Computed values

an O vacancy holding one H in amorphous In-Ga-Mg oxide (In:Ga:Mg = 1:1:1) (charge +1, with H bonded to In at 1.80 Å, Mg at 2.36 Å, and 2.68 Å from the nearest O) was studied in r2SCAN (remark: a learned potential made the glass; this method's wavenumbers just missed their lab check), where its highest harmonic vibrational frequency of H equals 1520 cm-1 and its Bader charge of the hydrogen atom equals -0.49 e.